First-principles data

Within rev-vdW-DF2//r2SCAN+rVV10, a neutral Ge atom on Si's site in clean Si(001)-2×1 with −3.0% in-plane biaxial strain (A = 2.22 nm² per surface cell) (remark: r2SCAN+rVV10 missed its lab check) is found to have a segregation energy from layer 9 to layer 6, negative if favorable of 0.00 eV. Within RPBE//r2SCAN+rVV10, a neutral P atom on Si's site in H-covered Si(001)-2×1, strained by −3.0% in its plane (2.22 nm² cell) (remark: r2SCAN+rVV10 missed its lab check) is found to have a segregation energy from layer 9 to layer 6, negative if favorable of 0.01 eV and a segregation energy from the ninth atomic layer to the top atomic layer, with that site's H gone to the gas as ½ H2 (negative if favourable) of -0.66 eV. A neutral C atom on Si's site in clean Si(001)-2×1 (2.36 nm² cell) was studied in RPBE//r2SCAN+rVV10 (remark: r2SCAN+rVV10 missed its lab check), where its segregation energy from layer 9 to layer 6, negative if favorable equals -0.05 eV. Within rev-vdW-DF2//r2SCAN+rVV10, a neutral As atom on Si's site in H-covered Si(001)-2×1 (2.36 nm² cell) (remark: r2SCAN+rVV10 missed its lab check) is found to have a segregation energy from layer 9 to layer 6, negative if favorable of 0.01 eV and a segregation energy from the ninth atomic layer to the top atomic layer, with that site's H gone to the gas as ½ H2 (negative if favourable) of -0.90 eV.